Simulation summary

* toluene adsorbed on α-cristobalite SiO2(101) with 4.9 single silanols per nm², adsorbed without dissociation, 0.61/nm²: r2SCAN+rVV10 shortest adsorbate-surface C(ads)···H(surf) contact (non-bonded) 2.23 Å
* the gas-phase reaction ZrBr(NMe2)3 → ZrBr(NMe2)2 + NMe2: ωB97M(2)//PBE0-D3(BJ) (remark: not checked against measurements) BDE at 298 K 384.9 kJ mol⁻¹
* (111) surface of silicon with every outermost atom terminated by a single hydrogen atom, etch step (*Si)3SiH + I(g) → (*Si)3Si• + HI(g) (I• taking H), A_cell = 1.15 nm²: rev-vdW-DF2//r2SCAN+rVV10 (remark: not checked against measurements; without the halogen atom's spin-orbit coupling) E_ads of the reactant (negative if bound) -0.59 eV, energy of the separated products relative to the separated reactants 0.04 eV
* corundum-type gallium(III) oxide, La(Ga): r2SCAN with HSE06 band edges + a polaron self-interaction correction zero-phonon line for electron capture in charge state +1 3.56 eV, E_rel (e⁻ capture at q = +1) 1.25 eV, mean phonon energy ħω for electron capture at q = +1 67 meV, Huang–Rhys factor (lower bound) for electron capture in the +1 charge state 18.5, classical electron capture barrier for charge state +1 1.08 eV, emission bandwidth at room temperature for electron capture by a center of charge +1 0.73 eV
* antipolar orthorhombic (Pbca) ZrO2 with Sc on 6.25% of the cation sites and compensating vacancies on 1.56% of the O sites, stress-free, one quasi-random Zr30Sc2O63 cell: r2SCAN+rVV10 volume per cation site 33.66 Å^3
* dissociative electron attachment to gas-phase GaFBr2 yielding GaFBr⁻ + Br: B2GP-PLYP-D3(BJ)//ωB97X-D3(BJ) (remark: not checked against measurements) minimum energy thermochemically required for the reaction at 0 K 0.53 eV
* the reaction COOH* → CO* + OH* on Mo(110): rev-vdW-DF2 (remark: this method missed its lab check) transition-state energy relative to the adsorbed reactant 0.37 eV
* NiSi (nickel monosilicide) [Pnma], oxygen atoms inserted at random interstitial positions, N_defects/N_sites = 3.1/100, static ions, directional average: r2SCAN + Kubo-Greenwood on PBEsol geometries (remark: not checked against measurements; a cell changed shape, which a film might not allow) residual electrical resistivity 53.0 μΩ-cm, residual electrical resistivity normalized by defect concentration 17 μΩ cm per % of sites